First-principles data

melt-quenched amorphous Se44.5As24Si20Ge11.5 was studied in DFT-HSE06 (remark: a learned potential made the glass), where its calculated gap without tail states equals 2.25 eV.
Within DFT-HSE06, amorphous Sb24Si20S56 (remark: a learned potential made the glass) is found to have a calculated gap without tail states of 2.58 eV.
Within DFT-HSE06, melt-quenched amorphous S60As29Sb11 (remark: a learned potential made the glass) is found to have a calculated gap without tail states of 2.64 eV.
Within r²SCAN+D3, melt-quenched amorphous S60As25Ga15 (remark: a learned potential made the glass) is found to have a calculated gap without tail states of 1.96 eV.
Within DFT-HSE06, melt-quenched amorphous Te57Se19Ge18Si6 (remark: a learned potential made the glass) is found to have a calculated gap without tail states of 1.45 eV.
amorphous Ge32As14Sb14S40 was studied in DFT-HSE06 (remark: a learned potential made the glass), where its calculated gap without tail states equals 1.82 eV.
amorphous As24Si11.5Se36.8Te27.7 was studied in DFT-HSE06 (remark: a learned potential made the glass), where its calculated gap without tail states equals 1.92 eV.
melt-quenched amorphous Se53.5As24Ge11.5Si11 was studied in DFT-HSE06 (remark: a learned potential made the glass), where its calculated gap without tail states equals 2.30 eV.
Within DFT-HSE06, melt-quenched amorphous Ge40S40Si20 (remark: a learned potential made the glass) is found to have a calculated gap without tail states of 1.81 eV.